Computed values

With AM05, we obtain for C15 NbCr₂ in Fd3̄m, no. 227 a DOS near EF (about ±0.2 eV) of 1.165 states/eV per atom.

With HISS, we obtain for Sn1 Ti2 in I4/mmm, no. 139 (at the lattice parameters of Hf₂Sn) a DOS near EF (about ±0.2 eV) of 1.038 states/eV per atom and a mean Fermi velocity ⟨vF⟩ of 1.936 10⁵ m/s.

With r²SCAN+rVV10, we obtain for LiAuSb2 in C2/m a DOS near EF (about ±0.2 eV) of 0.377 states/eV per atom and a mean Fermi velocity ⟨vF⟩ of 7.317 10⁵ m/s.

With BEEF-vdW, we obtain for Ca1 Pd2 Sn1 in R3̄m, no. 166 a DOS near EF (about ±0.2 eV) of 0.535 states/eV per atom and a mean Fermi velocity ⟨vF⟩ of 6.715 10⁵ m/s.

Calculations on Ir1 V3 in Fm3̄m, no. 225 with LDA yield a DOS near EF (about ±0.2 eV) of 0.733 states/eV per atom and a mean Fermi velocity ⟨vF⟩ of 2.861 10⁵ m/s.

With r²SCAN+SOC, we obtain for Rh3 Sb1 Zn2 in P3̄m1, no. 164 a DOS near EF (about ±0.2 eV) of 0.526 states/eV per atom.

With HSE06, we obtain for B1 Co1 N1 Y1 in P4/nmm, no. 129 a DOS near EF (about ±0.2 eV) of 0.115 states/eV per atom, a G_Hill of 112.2 GPa, an E_VRH of 286.3 GPa, an elastic modulus C11 of 334.3 GPa, an elastic modulus C12 of 140.5 GPa and an elastic modulus C13 of 159.4 GPa.

Calculations on Ba2CuZn in R3m with optB88-vdW yield a DOS near EF (about ±0.2 eV) of 0.863 states/eV per atom and a mean Fermi velocity ⟨vF⟩ of 3.820 10⁵ m/s.

With r²SCAN+rVV10, we obtain for TiIrCoAl in F-43m a DOS near EF (about ±0.2 eV) of 0.268 states/eV per atom, a mean Fermi velocity ⟨vF⟩ of 4.598 10⁵ m/s, a spin polarization around the Fermi energy of 99.91 % and a largest atomic spin magnetic moment of 1.279 μB.

With r²SCAN+rVV10, we obtain for Mn1 Se2 in P3̄m1, no. 164 (at the lattice parameters of MnS₂) a DOS near EF (about ±0.2 eV) of 0.354 states/eV per atom, a mean Fermi velocity ⟨vF⟩ of 4.736 10⁵ m/s, a spin polarization around the Fermi energy of 57.96 % and a largest atomic spin magnetic moment of 3.234 μB. In experiments on unstrained Mn1 Se2 (pyrite, Pa-3), the ordered moment is 5 μB (for Mn).

Calculations on Ag3 Cu1 Ti2 in P6̄m2, no. 187 (+1.5% isotropic strain within the (112̄0) plane) with PBEsol yield a DOS near EF (about ±0.2 eV) of 0.764 states/eV per atom, an elastic strain energy of 4.640 meV/atom and a mean biaxial stress (tension positive) of 3.025 GPa.

Calculations on La1 Mn2 Sb2 in P3̄m1, no. 164 with PBEsol (remark: doubtful) yield a DOS near EF (about ±0.2 eV) of 0.602 states/eV per atom.

Calculations on ScCo2Pb in Fm-3m with LDA yield a DOS near EF (about ±0.2 eV) of 0.516 states/eV per atom, a mean Fermi velocity ⟨vF⟩ of 3.412 10⁵ m/s, a spin polarization around the Fermi energy of 41.14 % and a largest atomic spin magnetic moment of 0.585 μB.

With HSE06, we obtain for As1 La1 Pd2 Sb1 in Cmcm, no. 63 a DOS near EF (about ±0.2 eV) of 0.248 states/eV per atom.

With OFR2, we obtain for TaNiGe in P-6m2 a DOS near EF (about ±0.2 eV) of 0.641 states/eV per atom and a mean Fermi velocity ⟨vF⟩ of 2.274 10⁵ m/s.

Calculations on LiSnAs in P63mc with PBEsol+D3(BJ) yield a DOS near EF (about ±0.2 eV) of 0.252 states/eV per atom.